Computed values

otherwise passivated Si(001)-(2×1):H surface, reaction AlCl3(g) → AlCl2* + Cl* (dissociative adsorption) at the two atoms of one dimer (bare Si and bare Si), periodic cell with a 2.36 nm² cross section / r²SCAN+rVV10 / equilibrium length of the product's newly created Al-Si bond: 2.41 Å / equilibrium length of the product's newly created Cl-Si bond: 2.09 Å